[SCAN] VTiO4 (No. 31): N(E) within ~0.4 eV of EF = 0.267 states/eV per atom, spin polarisation near the Fermi level = 99.83 %, max. atomic spin moment ms = 1.100 μ_B
[rVV10] Mg3GeO4 (No. 8): calculated band gap = 2.02 eV